compound; space group; method; density [g/cm³]; mean distance to the nearest neighbour [Å]; lattice constant a [Å]; lattice constant c [Å]; mean distance from the Ge site to its 3 nearest neighbours [Å]
Na2GeSnO4; P-6m2, #187; PBE; 4.162; 2.129; 3.832; 9.455; 2.212